When an excess fluorine atom in a-Ti42C17N41 (averaged over structural models, ZPE neglected) is calculated with r²SCAN (remark: not checked against measurements; a cell of the glass isn't fully settled; the settled glass's own saddles weren't calculated, which makes the barrier unsure; for H in metallic glasses such barriers are mostly above the measured ones; a learned potential made the glass), the activation energy for permeation per atom relative to F2 gas is -1.97 eV.
We ran r²SCAN on an excess hydrogen atom in a-Ta75Si25 (averaged over structural models, ZPE neglected) (remark: this method missed its lab check on diffusion barriers; for H in metallic glasses such barriers are mostly above the measured ones; a learned potential made the glass) and found that its activation energy for permeation per atom relative to H2 gas is 0.10 eV and its diffusion activation energy is 0.59 eV.